Al (Fm-3m), (111) cleavage through a layer of substitutional Cr on Al sites, Cr areal density 3.63 nm⁻², i.e. 1 per 4 in-plane primitive cells, uncharged cell, interlayer spacing 2.30 Å at the cut by PBEsol on rescaled r²SCAN geometries (remark: not checked against measurements) -> W_sep(with Cr) − W_sep(pure) per Cr atom for rigid cleavage 0.42 eV, critical stress σc for rigid cleavage, estimated at the r²SCAN peak-stress opening 14.2 GPa, relative change in peak traction compared with the pure crystal, estimated at the r2SCAN peak opening 17.2 %